Simulation summary

Mo deposition on the (110) face of Mo via thermal ALD half-cycles of Mo(acac)3 and NH3, doses: 10 Pa for 2 s then 100 Pa for 10 s, with 5 s purges, acac: acetylacetonate by a mean-field microkinetic model on optB88-vdW//rev-vdW-DF2 (worse than guessing on published processes) (remark: this model missed its lab check; the precursor already loosens a ligand as it lands; the model has no sink for the precursor's carbon, so any that stays limits growth; no growth of Mo, with solid C favoured; that may be false, as this functional puts deposition too far uphill; not yet steady) → net Mo GPC at 100 °C 0.00 atoms/nm²
non-crystalline HfO2 with 6.7 surface OH groups per square nanometer, reaction SiH4 → SiH3* + H*, 1.19 nm² cell, gas at 10 Pa by transition-state theory on ωB97M-V//r2SCAN+rVV10 (remark: r2SCAN+rVV10 missed its lab check on sticking probabilities; a higher saddle may lie on the way; one patch of a glass that a learned potential made; other bonds change too; the saddle covers only part of the step; with estimated vibrations) → log10 k_fwd (k_fwd in s⁻¹, adsorbed reactant) at 250 °C 2.2
non-crystalline TiO2 with 4.1 surface OH groups per square nanometer, reaction [C5H5N]H* + HfCl4 → [C5H5N]HfCl3* + HCl at a full inhibitor layer of pyridine (bound by pyridine + H* → C5H6N*; 1.4 per nm²), 1.46 nm² cell by r2SCAN+rVV10 (remark: an unconfirmed saddle; one patch of a glass that a learned potential made; the reference layer relaxed to a lower form) → interatomic distance between the reacting hydrogen and chlorine atoms at the transition state 1.40 Å, interatomic distance between the reacting hafnium and nitrogen atoms at the transition state 2.56 Å, interatomic distance between the reacting nitrogen and hydrogen atoms at the transition state 1.61 Å, interatomic distance between the reacting hafnium and chlorine atoms at the transition state 2.77 Å
non-crystalline InGaZnO4, 12 non-hydroxyl O atoms (those within 4 Å of the defect) at interstitial H (charge +1; as a hydroxyl; nearest metals Ga at 2.5 Å, Zn at 2.6 Å, Zn at 2.7 Å, In at 2.7 Å and Zn at 3.1 Å) by DFT-r2SCAN (remark: not checked against measurements; a learned potential made the glass; without the cell's charged background, about 0.2 eV higher per unit of positive charge) → average defect-induced change in the initial-state O 1s binding energy of the same atoms 0.12 eV